Computed values

| Crystal | Symmetry | Case | Functional | Remark | me* [mₑ] |
|---|---|---|---|---|---|
| Pd2GeS6 | C2/m | - | MS-PBEl | - | 0.83 |
| K₃Nb₂S₁₁ | C2/c, monoclinic | - | r2SCAN | doubtful: the differences between the cells may be largely numerical noise or rounding | 4.43 |
| Au₂CdSiS₃Te | Cm, monoclinic | - | PBEsol+D3(BJ) | - | 0.34 |
| Rb₂LaReN₄ | I4̄, tetragonal | keeping the K₂LaReN₄ lattice | TM | - | 0.69 |
| C2Cl4N3P | Cmcm | +0.5% biaxial strain in the (001) plane | HSE06+D3 | doubtful | 4.74 |
| SnHfO4 | Cc | - | r2SCAN | - | 0.92 |
| Mg₂SnO₄ | C2/m, monoclinic | - | HSE06 | - | 0.32 |
| NiCdF₆ | R3̄, rhombohedral | uniaxial [0001] strain of -1% | r2SCAN | doubtful | 3.90 |